First-principles data

Task: estimate the RPBE on r2SCAN geometries result for Ga on Ti's site at the I2 stacking fault on (0001) in Ti (P63/mmc) (remark: not checked against measurements).
Answer: E_seg at the site nearest the fault plane, negative for binding -0.236 eV

Q: What does DFT-r2SCAN give for Be on Zn's site at the intrinsic stacking fault on (111) in ZnS (F-43m) (net charge 0 e) (remark: not checked against measurements)?
A: The E_seg at the site nearest the fault plane, negative for binding is 0.018 eV, the segregation energy at the lowest-energy site near the fault (negative = bound) is 0.000 eV and the Δγ per 1% of sites (dilute random solution estimate) is 0.3 mJ/m².

Task: estimate the DFT-r2SCAN result for Rh on Pt's site at the coherent twin boundary on (111) in Pt (Fm-3m) (remark: not checked against measurements).
Answer: E_seg at the site nearest the fault plane, negative for binding 0.015 eV and segregation energy at the lowest-energy site near the fault (negative = bound) -0.014 eV

Q: What does r2SCAN (VASP) give for O on C's site at the single Shockley stacking fault (3,1) on (0001) in SiC (P6₃mc) (4H polytype, Zhdanov notation read towards the Si face, charge state 0) (remark: not checked against measurements; a lower structure may be missing)?
A: The segregation energy at the site closest to the fault plane (relative to the bulk cubic site, negative if bound) is -0.019 eV and the segregation energy E_seg from the bulk cubic (k) site to the most favourable site near the fault (negative for binding) is -0.136 eV.